Computed values

Crystal; System; Theory; Remark; Result
bare GaAs (110) substrate; "surface Ga atom (bonded to 3 As, and to N of the adsorbate; 0.2 Å below the adsorbate-free surface's top heavy atom) beside intact adsorbed SiMe2(NMe2)2, 0.74 nm⁻² coverage"; r2SCAN ΔSCF on r2SCAN+rVV10 geometries; its lab check passed, but had no case like this; "Ga 2p3/2 binding energy shift relative to the substrate peak 0.10 eV; Ga 2p3/2 core-level shift excluding final-state screening, relative to the same line of the substrate -0.17 eV; final-state contribution to the Ga 2p3/2 core-level shift relative to the substrate peak 0.27 eV"
single N2 molecule in an interstitial position in amorphous 1:1 Ga-Zn oxide; mean of sites neighboring voids, ε_F at the CBM, chemical potential set by N2 gas; r²SCAN; "a learned potential made the glass; not checked against measurements; without dispersion"; ΔE_f (charge 0) 0.83 eV
In-Zn-O in the amorphous phase (In:Zn at. ratio 1:5); O atom (neighbours Zn at 1.92 Å (which has 5 O), Zn at 1.93 Å (4 O), Zn at 1.95 Å (4 O), Zn at 2.06 Å (5 O)), melt-quench model no. 1, without defects, 1 eV smearing, energy calibration from the experimental ZnO peak position; r2SCAN with a full core hole; "not checked against measurements; a learned potential made the glass"; "O K-edge XAS peak cross-section (1st of 3 peaks) 1.13 Mb; O K-edge XAS intensity at the top of peak 2 of 3 (as a cross section) 0.75 Mb; oxygen K-edge X-ray absorption cross section at peak 3 of 3 0.45 Mb"
Th diffusion along the coincidence interface of Ir(111) with N-terminated wurtzite AlN(000-1); lattices matched 4:3 by surface cells, in-plane rotation 30°, AlN lattice strained to fit by 1% and 1%; RPBE; "the same calculation in r2SCAN missed its lab check; an idealized interface; may depend on the cell's width"; "Th interstitial(cy) migration barrier along [-101] 1.91 eV; Th interstitial(cy) migration barrier along [1-21] 1.91 eV"
polar Pca2₁ phase of Hf0.5Zr0.5O2 with 6.25 cat.% Lu and compensating vacancies on 1.56% of O sites; (111) film, 0% biaxial strain, Hf15Zr15Lu2O63 SQS cell, homogeneous polarization switching via the tetragonal phase; r2SCAN+rVV10; -; "mean displacement of the anion sublattice relative to the cation sublattice 0.540 Å; path-averaged dynamical charge of the anion -1.96 e"
α-cristobalite SiO2(101) with 4.9 single silanols per nm²; "reaction In-O-H* + Zr(NMe2)4 → In-O-Zr(NMe2)3* + HNMe2 (next cycle's ligand exchange; following O-H* + InMe3 → O-InMe2* + CH4 and then O-InMe2* + H2O → O-InMe(OH)* + CH4 and then O-InMe(OH)* + H2O → O-In(OH)2* + CH4; the grafted In is bonded to one O and one OH of the surface), 1.63 nm² cell"; r2SCAN+rVV10; "this method missed its lab check on barriers; a barrierless path may exist; a lower path may exist; the starting surface has a lower form"; "reaction barrier with respect to the adsorbed initial state 0.45 eV; saddle-point energy relative to the reactant asymptote -1.90 eV; E_a,rev (from adsorbed products) 1.07 eV; overall activation energy (maximum energy increase from any state to any later state, including desorption) 1.46 eV"
GaN; Mn at the Ga position paired with Be in an interstitial position, charge +2, spin 2, about Cs symmetry, nucleus: Ga with 4 N at 1.94 to 1.98 Å, 3.15 Å from the atom with the most spin, mean of 2 alike; HSE06; -; "⁶⁹Ga quadrupole coupling constant 8.58 MHz; η_EFG 0.56; net spin within the atom's Voronoi cell 0.002 electrons; net s-electron spin within the atom's projector augmented-wave sphere 0.002 electrons"
InGaAs2; recoiling In atom, CuAu-ordered zinc blende structure, bonded to 4 As, 144-atom cell at 0 K, kicked along [-0.52 -0.3 1], 24° from pointing at a bonded neighbour, on a line that passes 1.1 Å from the As atom 2.4 Å ahead, one trajectory after a recoil of 17.2 eV; RPBE on r2SCAN geometries; not checked against measurements; trajectory's peak potential energy above that of the defect-free crystal 12.92 eV